- W2SSe3 (space group Pmn21), neutral Se vacancy (site 3 of 3), 24-atom cell: PBE+D3(BJ) mean outward shift of the defect site's first shell of neighbours -0.080 Å, largest shift of a host atom 0.134 Å
- VNbN<sub>2</sub> (space group Pmm2), neutral antisite vanadium on the niobium sublattice, 32-atom simulation cell: GGA-PBEsol mean outward shift of the defect site's first shell of neighbours -0.044 Å, largest shift of a host atom 0.050 Å
- Cd5ZnSSe5 (space group P3m1), neutral Cd vacancy (site 3 of 5), 36-atom cell: GGA-PBE mean outward shift of the defect site's first shell of neighbours -0.216 Å, largest shift of a host atom 0.238 Å
- ZnLi<sub>2</sub>OSe (space group P4/mmm), neutral antisite selenium on the zinc sublattice (Se<sub>Zn</sub>), 40-atom simulation cell: GGA-PBE mean outward shift of the defect site's first shell of neighbours 0.033 Å, largest shift of a host atom 0.355 Å
- LuRu3C (space group Cmmm), neutral Lu-on-Ru antisite (site 1 of 2), under +2.4% of biaxial strain in the (110) plane (on the ordered crystal's own axes), 30-atom cell: GGA-PBEsol mean outward shift of the defect site's first shell of neighbours 0.163 Å, largest shift of a host atom 0.164 Å
- beta-sodium borohydride (space group P4<sub>2</sub>/nmc), neutral sodium monovacancy (V<sub>Na</sub>), 24-atom simulation cell: GGA-PBEsol mean outward shift of the defect site's first shell of neighbours 0.050 Å, largest shift of a host atom 0.819 Å
- MgSn2SSe2 (space group P-3m1), neutral Sn-on-S antisite, 24-atom cell: r²SCAN mean outward shift of the defect site's first shell of neighbours 0.024 Å, largest shift of a host atom 0.158 Å
- W3MoS8 (space group Pmm2), neutral S-on-W antisite (site 2 of 3), 24-atom cell: PBE+D3(BJ) mean outward shift of the defect site's first shell of neighbours 0.014 Å, largest shift of a host atom 0.064 Å
- HfZr5N6 (space group P-6m2), neutral N vacancy (site 2 of 3), 36-atom cell: GGA-PBE mean outward shift of the defect site's first shell of neighbours 0.042 Å, largest shift of a host atom 0.087 Å
- GeSi<sub>2</sub> (space group Cm), neutral antisite germanium on the silicon sublattice (Ge<sub>Si</sub>) (site 3 of 5), 36-atom simulation cell: GGA-PBEsol mean outward shift of the defect site's first shell of neighbours 0.036 Å, largest shift of a host atom 0.038 Å
- Ti4PtAl7 (space group Pmmm), neutral Al vacancy (site 3 of 5), 24-atom cell: GGA-PBE mean outward shift of the defect site's first shell of neighbours -0.023 Å, largest shift of a host atom 0.076 Å
- barium orthotitanate (Ba<sub>2</sub>TiO<sub>4</sub>) (space group I4/mmm), neutral titanium monovacancy (V<sub>Ti</sub>), 35-atom simulation cell: GGA-PBEsol mean outward shift of the defect site's first shell of neighbours 0.245 Å, largest shift of a host atom 0.425 Å
- GeSiS2Se2 (space group C2), neutral Ge-on-Si antisite, 30-atom cell: LDA mean outward shift of the defect site's first shell of neighbours 0.089 Å, largest shift of a host atom 0.096 Å
- tin dioxide (SnO<sub>2</sub>) (space group Cmmm), neutral oxygen monovacancy (V<sub>O</sub>) (site 2 of 2), 24-atom supercell at -2.4% (110) epitaxial strain: GGA-PBE mean outward shift of the defect site's first shell of neighbours -0.071 Å, largest shift of a host atom 0.157 Å
- CuNaAs (space group P6<sub>3</sub>/mmc), neutral antisite copper on the sodium sublattice (Cu<sub>Na</sub>), 24-atom simulation cell: GGA-PBE mean outward shift of the defect site's first shell of neighbours -0.002 Å, largest shift of a host atom 0.364 Å
- indium nitride (InN) (space group F-43m), neutral nitrogen monovacancy (V<sub>N</sub>), 32-atom simulation cell: GGA-PBEsol mean outward shift of the defect site's first shell of neighbours -0.048 Å, largest shift of a host atom 0.048 Å
- titanium orthosilicate (TiSiO<sub>4</sub>) (space group I-4m2), neutral antisite silicon on the titanium sublattice (Si<sub>Ti</sub>), (001) biaxial strain ε = -1.5% (indexed on the ordered crystal's axes), 24 atoms per cell: GGA-PBE mean outward shift of the defect site's first shell of neighbours -0.162 Å, largest shift of a host atom 0.164 Å
- Li2TaNbO6 (space group R3), neutral Nb-on-Ta antisite, 40-atom cell: GGA-PBE mean outward shift of the defect site's first shell of neighbours 0.000 Å, largest shift of a host atom 0.028 Å
- strontium carbide-II (space group C2/c), neutral carbon monovacancy (V<sub>C</sub>), 24-atom simulation cell: r²SCAN mean outward shift of the defect site's first shell of neighbours -0.601 Å, largest shift of a host atom 0.605 Å
- Be<sub>2</sub>SiGeAs<sub>4</sub> (space group I-4), neutral antisite germanium on the beryllium sublattice (Ge<sub>Be</sub>) (site 1 of 2), 32-atom simulation cell: GGA-PBE mean outward shift of the defect site's first shell of neighbours 0.228 Å, largest shift of a host atom 0.229 Å
- AgLi (space group P3m1), neutral silver monovacancy (V<sub>Ag</sub>) (site 1 of 2), 36-atom simulation cell: GGA-PBE mean outward shift of the defect site's first shell of neighbours -0.032 Å, largest shift of a host atom 0.052 Å
- Hf2ZrW3N6 (space group P-6), neutral W vacancy (6-fold site), 36-atom cell: GGA-PBEsol mean outward shift of the defect site's first shell of neighbours 0.132 Å, largest shift of a host atom 0.149 Å
- C15 Pt<sub>2</sub>Na (space group Fd-3m), neutral sodium monovacancy (V<sub>Na</sub>), 24-atom simulation cell: r²SCAN mean outward shift of the defect site's first shell of neighbours -0.025 Å, largest shift of a host atom 0.073 Å
- Si<sub>3</sub>C (space group P3m1), neutral silicon monovacancy (V<sub>Si</sub>) (site 1 of 9), 36-atom simulation cell: r²SCAN mean outward shift of the defect site's first shell of neighbours -0.457 Å, largest shift of a host atom 0.469 Å